DFT results

monoclinic ordered MoTe₀.₅Se₁.₅ [C2/m] by r2SCAN+rVV10 -> volume per atom 22 Å^3/atom
trigonal CdLiNaO₂ [P3m1], ε_biax = +1.5% in the (112̄0) plane by MACE-MPA-0 (machine-learned potential) -> volume per atom 13 Å^3/atom